Simulation summary

r2SCAN+D4 predicts that C₁₂H₁₄N₄O₆Zn (space group P1̄, No. 2) (at p = 0.5 GPa) (remark: doubtful) has a hole conductivity effective mass (directional harmonic mean) of 2.703 m_0.

PET-OMat-S (machine-learned potential) gives Pd2BiTe3 (space group P-3m1) (remark: without LO-TO splitting) a highest phonon wavenumber at q = 0 (without LO–TO splitting) of 187 cm-1.

PET-OMat-S (machine-learned potential) gives GeSc2S2Te2 (space group Pmm2) (remark: without LO-TO splitting) a highest phonon wavenumber at q = 0 (without LO–TO splitting) of 346 cm-1.

PET-MAD-S 1.6 (machine-learned potential) gives BaLuTe₂H (space group P4/mmm, No. 123) a formation energy per atom of -1.5 eV per atom.

AM05 gives K2NiBr4 (space group I4/mmm) (remark: doubtful) a cell volume per atom of 30 Å³ per atom.

r2SCAN meta-GGA predicts that ordered PtSi₀.₂₅Ge₀.₇₅ (space group Pm, No. 6) ((100) biaxial strain, ε = +2%) has a cell volume per atom of 16 Å³ per atom.

HSE06 hybrid DFT predicts that MgSnS₂ (space group P4/nmm, No. 129) (cell parameters taken from MgSnSe₂) has a calculated smallest valence-to-conduction band gap at the same k-point of 1.728 eV and an optical transition energy (median) of 4.129 eV.

r2SCAN meta-GGA gives Sc3Ag2In (space group P4/mmm) a second-order elastic constant C33 of 105.8 GPa, a second-order elastic constant C44 of 55.34 GPa, a Poisson's ratio from the Hill-averaged bulk and shear moduli of 0.307, a polycrystalline longitudinal sound velocity of 4.631 km/s, a polycrystalline transverse sound velocity of 2.444 km/s and a θ_D from the mean sound velocity of 295.7 K.

HSE06+D3(BJ) predicts that C₆H₆N₂O₂Te (space group P1̄, No. 2) (at p = 0.5 GPa) has a calculated electronic band gap of 3.0 eV.

r2SCAN meta-GGA predicts that Mo₂WPt₆Cu₃ (space group Cmmm, No. 65) (under biaxial strain of +2% in the (001) plane, other dimensions fixed) has a density of states within about 0.4 eV of the Fermi energy of 0.555 states/eV per atom, a total energy per atom referenced to zero strain of 18.37 meV atom⁻¹ and an avg. in-plane stress (+ = tension) of 9.566 GPa.

r2SCAN meta-GGA predicts that Ru₄Pt (space group Immm, No. 71) has a cell volume per atom of 14 Å³ per atom.

HSE06 hybrid DFT predicts that La2Zn5Al3 (space group P-4m2) (at 1.5 GPa) has a cell volume per atom of 20 Å³ per atom.

GGA-PBEsol predicts that NbV2Si (space group Ama2) (+0.5% biaxial strain in the (100) plane) has a density of states within about 0.2 eV of the Fermi energy of 1.410 states/eV per atom, a total energy per atom referenced to zero strain of 1.126 meV atom⁻¹ and an avg. in-plane stress (+ = tension) of 1.744 GPa.

r2SCAN meta-GGA gives H4FeNBr3 (space group P63) a formation energy per atom of -0.7 eV per atom.

HSE06 hybrid DFT gives Cd6S2Se3Te (space group Cm) (-0.8% biaxial strain in the (001) plane) an a of 15.89 Å, a b lattice parameter of 4.300 Å, a lattice parameter c of 10.40 Å, a density of 5.342 g/cc, a mean NN distance of 2.607 Å and a shortest bond length from Se to its first coordination sphere of 2.625 Å.

MEAM (force field) gives MnCo₂Ni₉ (space group I4/mmm, No. 139) (I4/mmm ordering, 56% unlike pairs) a ΔE vs. P4/mmm order of 0.648 meV atom⁻¹.

PBEsol+DMFT gives ilmenite NiTiO₃ (space group R3̄, No. 148) a largest persistent d-electron local moment in the paramagnet of 1.834 Bohr magnetons and a maximum equal-time d-shell moment of 1.882 Bohr magnetons.

GGA-PBEsol gives TlLiHgTe₂ (space group I4̄m2, No. 119) a hole conductivity effective mass (directional harmonic mean) of 0.274 m_0, a Hill shear modulus of 7.61 GPa, an E_VRH of 21.01 GPa, a second-order elastic constant C11 of 51.47 GPa and a second-order elastic constant C12 of 13.84 GPa.

rSCAN gives TiMnPtTl (space group F4̄3m, No. 216) (remark: doubtful) a density of states within about 0.2 eV of the Fermi energy of 1.085 states/eV per atom, an average band velocity magnitude at E_F of 2.866 10⁵ m/s, a spin polarisation near the Fermi level of -58.94 % and a highest spin moment of any atom of 3.580 Bohr magnetons.

r2SCAN meta-GGA predicts that ScAl₂ (space group P6/mmm, No. 191) has a density of 2.999 g/cc, a mean NN distance of 2.722 Å, an a of 4.452 Å, a lattice parameter c of 3.191 Å and a ⟨d⟩ from the Al site to its 3 NNs of 2.570 Å. Experimentally, ScAl2 (Fd-3m) has a density of 3.017 g/cm³ (X-ray density).

r2SCAN meta-GGA predicts that SnWS₂Se₂ (space group C2/m, No. 12) has a calculated electronic band gap of 0.0 eV.

rSCAN gives Ba₃GeS₄ (space group P4/mmm, No. 123) an electron effective mass of 0.28 m_0.

r2SCAN meta-GGA predicts that Co₄Fe₃Ni (space group P4̄m2, No. 115) has a calculated electronic band gap of 0.0 eV.

HSEsol gives SeOCl2 (space group P21/m) an onset of the high-absorption region (α ≥ 10/μm) of 4.462 eV, a R at 589 nm of 11.24 %, a n(589 nm) of 2.009, an imaginary part of the refractive index at 589 nm of 0.000, a n(193 nm) of 1.483 and an imaginary part of the refractive index at 193 nm of 1.075.

r2SCAN+rVV10 predicts that Sn₃HfS₃Se₅ (space group P3m1, No. 156) ((0001) biaxial strain, ε = -2%) has an out-of-plane strain ε_⊥ for the (0001) orientation of 1.391 %.

DFT-LDA gives Ti2TaOs (space group P4/mmm) a calculated electronic band gap of 0.0 eV.

GGA-PBEsol gives CaPt₂Au₄ (space group I4/mmm, No. 139) a density of states within about 0.2 eV of the Fermi energy of 0.405 states/eV per atom.

GGA-PBEsol gives FeCo₂Te₄ (space group C2/m, No. 12) a density of states within about 0.2 eV of the Fermi energy of 0.670 states/eV per atom, a spin polarisation near the Fermi level of -4.19 % and a highest spin moment of any atom of 0.686 Bohr magnetons.

r2SCAN meta-GGA gives FeAl (space group Pm-3m) (+1% uniaxial strain along [110]) a net magnetization of 0.4 μB per atom.

r2SCAN-L predicts that V₅RhIn₂ (space group P4̄m2, No. 115) (sheared by +4.5% between the [100] and [001] axes) has a density of states within about 0.2 eV of the Fermi energy of 0.726 states/eV per atom.

HSE06 hybrid DFT gives D022 NbAl₃ ((110) biaxial strain, ε = +2%) a cell volume per atom of 16 Å³ per atom.

HSE06+D3(BJ) gives HfZrSnS₆ (space group R3̄, No. 148) (cell parameters taken from HfZrSnSe₆) a calculated electronic band gap of 1.3 eV.